Calculated properties

rigid-ion Morse (force field) gives tausonite (SrTiO3) ((001) biaxial strain, ε = -3%) an E_strain of 19.28 meV atom⁻¹ and a mean biaxial stress (tension positive) of -8.973 GPa.
EAM (force field) gives WMo (Ama2) (+1.2% uniaxial strain along [010]) an E_strain of 2.249 meV atom⁻¹ and a uniaxial tensile stress (negative in compression) of 3.647 GPa.
PET-OMat-S (machine-learned potential) gives rhombohedral Al8BC5 (R-3m) (+1.6% [0001] uniaxial strain, lateral dimensions fixed) an E_strain of 3.005 meV atom⁻¹ and a uniaxial tensile stress (negative in compression) of 4.964 GPa.
PBE+D3(BJ) gives 2H-GaS ((0001) biaxial strain, ε = -0.8%) an E_strain of 1.354 meV atom⁻¹ and a mean biaxial stress (tension positive) of -1.109 GPa.
PET-OMat-S (machine-learned potential) gives tetragonal Mn-Fe-Pd-Ni compound Mn2Fe2PdNi3 (P4mm) (uniaxial strain ε = +0.75% along [001]) an E_strain of 0.224 meV atom⁻¹ and a uniaxial tensile stress (negative in compression) of 0.709 GPa.
PET-OMat-S (machine-learned potential) gives Hg2Zn3SeTe4 (Imm2) (-1.5% biaxial strain in the (001) plane) an E_strain of 2.177 meV atom⁻¹ and a mean biaxial stress (tension positive) of -0.746 GPa.
DFT-r2SCAN gives calcite CaCO3 (under +2.25% shear between [1-100] and [0001]) an E_strain of 0.708 meV atom⁻¹ and a tangential stress of 0.805 GPa.
PET-OMat-S (machine-learned potential) predicts that Sr2Ag5Zn5 (P6mm) (+1% biaxial strain in the (0001) plane) has an E_strain of 1.075 meV atom⁻¹ and a mean biaxial stress (tension positive) of 0.811 GPa.
PW91 predicts that tetragonal CdAs2 (cadmium arsenide) (I4_122) ((001) biaxial strain, ε = +1%) has an E_strain of 0.865 meV atom⁻¹ and a mean biaxial stress (tension positive) of 0.508 GPa.
MACE-MPA-0 (machine-learned potential) gives tetragonal ordered Sr0.5Ca0.5TiO3 (P4mm) ((001) biaxial strain, ε = +1.2%) an E_strain of 2.899 meV atom⁻¹ and a mean biaxial stress (tension positive) of 3.233 GPa.
PET-OMat-S (machine-learned potential) predicts that tetragonal SiS2 (I-42d) (+0.75% biaxial strain in the (001) plane) has an E_strain of 0.173 meV atom⁻¹ and a mean biaxial stress (tension positive) of 0.160 GPa.
PET-OMat-S (machine-learned potential) predicts that monoclinic ordered In0.5Ga0.5P0.5Sb0.5 (Cm) (-2.4% [001] uniaxial strain, lateral dimensions fixed) has an E_strain of 3.950 meV atom⁻¹ and a uniaxial tensile stress (negative in compression) of -1.883 GPa.
SevenNet-0 (machine-learned potential) gives Zn2SnGeO6 (R3) (+1% uniaxial strain along [0001]) an E_strain of 0.542 meV atom⁻¹ and a uniaxial tensile stress (negative in compression) of 1.560 GPa.
DFT-PBE gives orthorhombic ordered InP0.25As0.75 (Pmm2) ((001) biaxial strain, ε = +2.4%) an E_strain of 6.766 meV atom⁻¹ and a mean biaxial stress (tension positive) of 1.587 GPa.
PET-OMAD-S+D3(BJ) (machine-learned potential) predicts that orthorhombic W2MoSi6 (tungsten molybdenum silicide) (C222) ((001)-plane biaxial strain: +1%, cell clamped out of plane) has an E_strain of 4.157 meV atom⁻¹ and a mean biaxial stress (tension positive) of 5.009 GPa.
EAM (force field) gives orthorhombic Ni-Fe compound NiFe (Fmmm) (uniaxial strain ε = +2% along [100]) an E_strain of 1.362 meV atom⁻¹ and a uniaxial tensile stress (negative in compression) of 1.658 GPa.
DFT-PBEsol predicts that rhombohedral ordered In0.5Al0.5ScO3 (R3) ((0001) biaxial strain, ε = +1%) (remark: doubtful: it includes the strain energy of another functional's geometry) has an E_strain of -2.216 meV atom⁻¹.
DFT-PBE gives monoclinic AgP2 (silver phosphide) (P2_1/c) (under +1.5% shear between [001] and [010]) an E_strain of 0.652 meV atom⁻¹ and a tangential stress of 0.721 GPa.
DFT-PBE gives tetragonal TlAlH4 (thallium aluminum hydride) (I4/mcm) ((001) biaxial strain, ε = +3%) an E_strain of 3.697 meV atom⁻¹ and a mean biaxial stress (tension positive) of 1.589 GPa.
PET-MAD-S 1.6 (machine-learned potential) gives double perovskite Cs2AgAsCl6 (uniaxial strain ε = -1.2% along [001]) an E_strain of 0.517 meV atom⁻¹ and a uniaxial tensile stress (negative in compression) of -0.487 GPa.
PET-OMat-S (machine-learned potential) predicts that orthorhombic La4FeCuO8 (lanthanum iron copper oxide) (Cmmm) ((010) biaxial strain, ε = -1.6%) has an E_strain of 6.478 meV atom⁻¹ and a mean biaxial stress (tension positive) of -4.453 GPa.
PET-OMAD-S (machine-learned potential) predicts that ScAlO3 (C2/m) (-2.25% biaxial strain in the (001) plane, other dimensions held) has an E_strain of 15.10 meV atom⁻¹ and a mean biaxial stress (tension positive) of -10.92 GPa.
DFT-PBE predicts that ScGaAlN3 (Imm2) (+2% biaxial strain in the (001) plane, other dimensions held) has an E_strain of 12.34 meV atom⁻¹ and a mean biaxial stress (tension positive) of 9.678 GPa.
DFT (LDA) gives trigonal ordered In0.5Ga0.5P0.5As0.5 (P3m1) (uniaxial strain ε = +2.25% along [0001]) an E_strain of 5.034 meV atom⁻¹ and a uniaxial tensile stress (negative in compression) of 3.024 GPa.